compound; case; functional; remark; Be segregation energy from the middle of the slab, negative values favourable [eV per Be]
freestanding (100)-oriented ZrO2 thin film 6 cation layers thick, cut from the ferroelectric orthorhombic Pca2_1 phase; Be-doped in the outermost cation plane, 1 Zr replaced and 1 O removed per 1×2 cell of 51 Å², no adsorbates, polar axis c; PBEsol on r2SCAN+rVV10 geometries; "the same calculation in r2SCAN+rVV10 missed its lab check; the doped film is only metastable with the dopants in the middle; includes a rearrangement of a face with the dopants in the middle"; -1.868